We ran r2SCAN on orthorhombic Co<sub>5</sub>Fe (space group Cmmm, #65) and found that its ratio of the second-greatest to the greatest of the three principal plasma energies is 0.99, its share of sunlight that a flat surface absorbs is 31 %, its transmittance of daylight through a film 10 nm thick is 20 %, its plasmonic quality −ε1/ε2 at 633 nm is 0.34, its reflectance at 633 nm is 63 % and its contrast of the reflectance between polarisations at 633 nm is 2 points.